DFT results

Q: What does r²SCAN+rVV10//rev-vdW-DF2 give for Ru(acac)3* decomposition to Ru(acac)2* and acac* over Ru(0001) (acac: acetylacetonate) (remark: the same calculation in rev-vdW-DF2 missed its lab check; an adsorbed state has a lower form, perhaps behind a barrier; DFT didn't follow the whole path)?
A: The activation barrier from the adsorbed reactant is 0.37 eV.